{"formula": "KHoTi₂O₆", "sg": "C2/m", "xc": "a symmetry test for piezoelectricity", "maximum energy harvesting figure of merit e31,f²/ε [GPa]": 0.0, "hydrostatic piezoelectric charge coefficient [pC/N]": 0.0, "maximum shear piezoelectric coefficient [pC/N]": 0.0, "highest piezoelectric coupling k² for thickness-shear vibration [%]": 0.0}
{"formula": "potassium germanium triiodide (KGeI₃)", "sg": "Pnma", "xc": "a symmetry test for piezoelectricity", "maximum energy harvesting figure of merit e31,f²/ε [GPa]": 0.0, "hydrostatic piezoelectric charge coefficient [pC/N]": 0.0, "maximum shear piezoelectric coefficient [pC/N]": 0.0, "highest piezoelectric coupling k² for thickness-shear vibration [%]": 0.0}
{"formula": "NaBaCoH6", "sg": "P4/nmm", "xc": "a symmetry test for piezoelectricity", "maximum energy harvesting figure of merit e31,f²/ε [GPa]": 0.0, "hydrostatic piezoelectric charge coefficient [pC/N]": 0.0, "maximum shear piezoelectric coefficient [pC/N]": 0.0, "highest piezoelectric coupling k² for thickness-shear vibration [%]": 0.0}